DFT (r2SCAN) predicts that the 237Np Mössbauer spectrum of La2NpN4 [Pbam] has a δ(Np) relative to NpAl2 of -46 mm/s.